A surface O atom (bonded to Si, and to W of the adsorbate; 0.4 Å below the adsorbate-free surface's top heavy atom; one of 2 alike) beside the adsorbed product of the step O-H* + O-WF5* → (O)2WF4* + HF (earlier: WF6 binds at O-H and loses F as HF) on OH-terminated amorphous SiO₂ (4.1 OH nm⁻²) (adsorbate coverage of 0.69 per nm²) was studied in r²SCAN+rVV10 (remark: one small patch, and a learned potential made the glass; the surface is metastable, as it has a lower form; the product may have lower forms), where its d(O–Si) equals 1.66 Å and its length of the O-W bond to the adsorbed species equals 1.88 Å.